First-principles data

CoSi2 (space group Fm-3m), randomly placed Co vacancies, 5.8 per 100 lattice sites, or 17% of the Co sites
functional: PBEsol
minimum Co–Co nearest-neighbor distance: 3.53 Å
shortest Co–Si distance: 2.25 Å
minimum Si–Si nearest-neighbor distance: 2.36 Å

CoSi (space group P213), randomly placed Si atoms on Co sites, 12.0 per 100 lattice sites, or 24% of the Co sites
functional: PBEsol
remark: the lattice partly rebuilt itself on relaxing; a cell changed shape, which a film might not allow; not fully relaxed
minimum Co–Co nearest-neighbor distance: 2.44 Å
shortest Co–Si distance: 2.09 Å
minimum Si–Si nearest-neighbor distance: 2.27 Å

cubic CoAl (space group No. 221), random substitution of cobalt by aluminum, c = 2.8/100 per lattice site, or 6% relative to Co sites only
functional: PBEsol
minimum Co–Co nearest-neighbor distance: 2.77 Å
shortest Co–Al distance: 2.35 Å
minimum Al–Al nearest-neighbor distance: 2.51 Å